DFT-PBEsol predicts that BaS2 in I4/mcm (+0.5% biaxial strain in the (001) plane) has a total energy per atom referenced to zero strain of 0.332 meV atom⁻¹ and a half-trace of the in-plane stress tensor (compression negative) of 0.452 GPa.